First-principles data

Task: estimate the r2SCANh result for ZnBe3Se4 (P-43m).
Answer: cell volume per atom 18.5 Å³ per atom

Task: estimate the r²SCAN result for rhombohedral Ca7Zn8OsC16O48 (R-3).
Answer: cell volume per atom 10.5 Å³ per atom

Task: estimate the r²SCAN result for monoclinic AuPdSb3 (Pm).
Answer: cell volume per atom 23.6 Å³ per atom

Task: estimate the r²SCAN result for triclinic Pt7Ni4 (P-1).
Answer: cell volume per atom 13.9 Å³ per atom